First-principles data

gaseous WOF4(AsH3), name: (arsine)tetrafluorooxotungsten
functional: ωB97M-V//ωB97X-D3(BJ)
W 5d character of the added electron's orbital in the geometry-optimised anion: 71 %
F 2p character of the added electron's orbital in the geometry-optimised anion: 23 %
portion of the geometry-optimised anion's extra-electron orbital falling outside the shells occupied in the free atoms: 6 %
root-mean-square (RMS) radius of the orbital occupied by the extra electron in the geometry-optimized anion: 1.3 angstrom

CH3C(C)CHC adsorbed on Ru(0001) precovered with 11.8 O per nm², 1.02 nm² cell
functional: RPBE//rev-vdW-DF2
remark: the same calculation in rev-vdW-DF2 missed its lab check on clean surfaces
formation energy relative to CH4(g) and H2(g): 7.54 eV
ΔΔE_ads vs. clean surface (positive = weaker binding): 2.06 eV

gas-phase reaction B(NH2)3 → B(NH2)2 + NH2
functional: r2SCAN-D4//PBE0-D3(BJ)
remark: not checked against measurements
bond dissociation enthalpy (BDE) at 298 K: 487.5 kJ/mol

BN (boron nitride) (F-43m), Va_B-H_i pair, charge -2, atom: N with 1 H at 1.05 Å and 3 B at 1.54 Å, 1.1 Å from the defect
functional: r2SCAN
ground-state q_Bader(N): -2.05 e
change in N Bader charge relative to the perfect crystal: 0.14 e

wurtzite Zn0.917Mg0.083O, 180° domain wall, (21-30) wall plane, IDB* model, kink interval 2½ cells, step mechanism: kink motion, random configurations: 1, sites: 216
functional: r2SCAN+rVV10
d_mean(Zn) inside a domain: 1.968 angstrom
d_mean(Mg) inside a domain: 1.958 angstrom
mean Zn bond length at the domain wall: 1.967 angstrom
mean Mg bond length at the domain wall: 1.957 angstrom

underdense amorphous InGaZnO4 of density 4.75 g/cm³, Ga atom (bonded to 4 O; 3.24 Å from the defect) at an O vacancy (charge +2; the missing O was bonded to 1 In and 2 Zn; nearest metals In at 2.3 Å, Zn at 2.5 Å, Zn at 2.8 Å, Ga at 3.2 Å and Ga at 3.4 Å)
functional: r2SCAN
remark: not checked against measurements; a learned potential made the glass; without the cell's charged background, about 0.2 eV higher per unit of positive charge; with the core hole its sign may differ
initial-state Ga 1s core-level shift (CLS) from the mean Ga binding energy in the defect-free film: 0.03 eV
defect-induced initial-state shift in the Ga 1s binding energy of the same atom: 0.29 eV

In-Ga-Zn oxide (amorphous, 1:4:1 metal atomic ratio), Ga atom (bonded to 4 O; 3.53 Å from the defect) at an O vacancy holding two H (charge 0; as two H on metals; the missing O was bonded to 3 Ga; nearest metals Ga at 1.8 Å, Ga at 2.0 Å, Ga at 2.4 Å, Ga at 2.8 Å and Zn at 3.2 Å)
functional: HSE06 on r2SCAN geometries
remark: such values missed their lab check; a learned potential made the glass
C_Q (e²qQ/h) of ⁷¹Ga: 24.8 MHz

Pt2B (P6_3/mmc), r²SCAN geometry
functional: LAK + Boltzmann transport with a constant mean free path
remark: the same calculation in r2SCAN missed its lab check; the lattice has imaginary phonons at 295 K in one or more functionals
Hall carrier density at 295 K from the absolute value of the average Hall coefficient: 5.06 ×10²² cm⁻³
μ_Hall/ℓ (T = 295 K, MFP ℓ in nm): 1.39 cm²/Vs

In-Ga-Zn oxide (amorphous, 2:1:1 metal atomic ratio), O atom (bonded to 2 In and 1 Ga; 2.91 Å from the defect) at an O vacancy (charge 0; the missing O was bonded to 1 In, 1 Ga and 1 Zn; nearest metals Ga at 1.5 Å, In at 1.9 Å, Zn at 2.5 Å, Ga at 3.4 Å and Zn at 3.5 Å)
functional: LAK on r2SCAN geometries
remark: such values missed their lab check; a learned potential made the glass
nuclear quadrupole coupling constant C_Q of ¹⁷O: 3.01 MHz

amorphous In-Ga-O with In:Ga = 1:1, Ga atom (bonded to 5 O; 3.42 Å from the defect) at an O vacancy holding two H (charge +2; as one H on metal and a hydroxyl; the missing O was bonded to 1 In and 2 Ga; nearest metals In at 2.0 Å, Ga at 2.2 Å, Ga at 2.2 Å, Ga at 3.2 Å and In at 3.3 Å)
functional: r2SCAN
remark: not checked against measurements; a learned potential made the glass; the structure isn't a minimum in HSE06; without the cell's charged background, about 0.2 eV higher per unit of positive charge; with the core hole its sign may differ
initial-state Ga 1s core-level shift (CLS) from the mean Ga binding energy in the defect-free film: -0.07 eV
defect-induced initial-state shift in the Ga 1s binding energy of the same atom: 0.05 eV

gaseous Zr(OiPr)2, name: diisopropoxozirconium
functional: binary-encounter-Bethe (BEB) theory on Hartree-Fock orbitals with an ωB97M-V threshold
remark: not checked against measurements; Hartree-Fock's electronic state may differ from DFT's; a ground state's spin is unsure; spin-contaminated
electron-impact TICS at 8 eV: 1.43 Å²
electron-impact TICS at 10 eV: 2.48 Å²
electron-impact TICS at 12 eV: 3.29 Å²
electron-impact TICS at 15 eV: 5.19 Å²
electron-impact TICS at 20 eV: 9.88 Å²
electron-impact TICS at 30 eV: 16.9 Å²

amorphous SiO2 with 4.1 OH per nm², band of the O-H stretch of hydrogen-bonded OH bonded to Si (one mode per cell) at the reacting site before the step O-H* + Si(nPr)(OMe)3 → O-Si(nPr)(OMe)2* + MeOH, 1.5 nm² cell
functional: rev-vdW-DF2
remark: such values missed their lab check in r2SCAN+rVV10; one small patch, and a learned potential made the glass
vibrational frequency in the harmonic approximation: 3441 cm-1

free-standing α-PbO2-type (Pbcn) TiO2(100) slab with 10 cation layers, bare slab, Miller indices for a 4.5 × 5.5 × 4.9 Å cell
functional: r2SCAN on r2SCAN+rVV10 geometries
remark: not checked against measurements
surface formation energy (mean of both faces): 1.48 J/m^2
magnitude of the vacuum-level step across the film: 0.00 eV

In-Ga-Zn oxide (amorphous, 3:2:1 metal atomic ratio), Ga atom (bonded to 4 O at 1.83 to 1.87 Å), defect-free quenched configuration #1
functional: r2SCAN
remark: such values missed their lab check; a learned potential made the glass
C_Q (e²qQ/h) of ⁷¹Ga: -14.9 MHz
quadrupole asymmetry parameter η: 0.80

(111) generalized stacking fault at the midpoint of the 1/6[11-2] shear in an fcc Cu0.833Ga0.167 random solid solution, before any segregation
functional: r2SCAN
remark: not checked against measurements
generalised stacking fault energy: 133 mJ/m²

the aqueous equilibrium [Ga(H2O)6]³⁺ + S2O3²⁻ ⇌ [Ga(S2O3)(H2O)5]⁺ + H2O, ligand, in any protonation state: thiosulfate
functional: PBE0-D3(BJ)/SMD//B3LYP-D4 with no outer waters
remark: the same calculation in ωB97M-V/SMD missed its lab check; the method's mean absolute error on like measurements is 8.8 log units
log10 of the stability constant at 25 °C: 18.7

initially bare m-ZrO2(-111) at an oxygen replacement density of 3.0 nm⁻², with 2 F taking the place of each O, removal of one surface atom as ZrF4(g), surface area of 1.33 nm² per cell
functional: HSE06//r2SCAN+rVV10
remark: not checked against measurements; an upper bound
E_removal (easiest site found, any ligands from the surface): 5.03 eV

CH2CHCH* → CHCHCH* + H* on Hf/N-terminated HfN(100)
functional: optB88-vdW//rev-vdW-DF2
remark: not checked against measurements; the program warned about an electronic state
energy of reaction with all species adsorbed separately: 0.14 eV

(100) AlCu surface (C2/m), outer planes as cut: Al/Cu/AlCu/Cu at depths of 0.0/0.1/1.2/2.3 Å, axes: 12.1 × 4.1 × 6.9 Å
functional: RPBE//rev-vdW-DF2
remark: not checked against measurements
surface formation energy: 1.14 J/m^2

polar orthorhombic (Pca21) Hf0.5Zr0.5O2 with Ti on 12.5% of the cation sites, stress-free, one quasi-random Hf14Zr14Ti4O64 cell
functional: r2SCAN
remark: not checked against measurements
unit-cell parameter a: 5.266 angstrom
cell length b: 5.009 angstrom
lattice constant c: 5.054 angstrom

neutral Al–O bond hydrolysis in Al(OH)F(H2O)–OAl(OH)2(H2O) (Al2O3 cluster model) in water, 3 extra explicit H2O, pure water, hydrolysis reaction
functional: LC-ωPBE-D3(BJ)/SMD//B3LYP-D4
remark: this method missed its lab check; includes the metal's uptake of water; the metal may hold too few waters; forms with a further bridge, which can be much lower, were left out
relative Gibbs energy of the pre-reactive complex (25 °C, separated reactants as zero): -14.5 kJ/mol
Gibbs energy of the transition state relative to the separated reactants (Al-O breaks and H transfer, 25 °C): 21.5 kJ/mol
Gibbs free energy of the product complex relative to the separated reactants at 25 °C: 3.0 kJ/mol

Mn4 cluster on Cu(111), not reacted with the substrate
functional: RPBE
remark: the same calculation in r2SCAN+rVV10 missed its lab check
energy of the heaped or upright form less the flat-lying form: 0.67 eV

In-Ga-Zn oxide (amorphous, 4:2:3 metal atomic ratio), O atom (bonded to 2 In and 1 Zn at 1.87 to 2.08 Å), defect-free quenched configuration #2
functional: r2SCAN with semicore states
remark: such values missed their lab check; a learned potential made the glass
nuclear quadrupole coupling constant C_Q of ¹⁷O: 4.74 MHz

vapor-phase ligand metathesis of GeCl4 with Zn(C2H5)2 giving GeCl3CH2CH3 and Zn(C2H5)Cl
functional: ωB97X-D3(BJ)
activation entropy at 298 K and 1 bar relative to the separated reactants on the singlet surface: -181.0 J/(mol K)
change in zero-point energy on going from the free reactants to the singlet transition state: 3.5 kJ/mol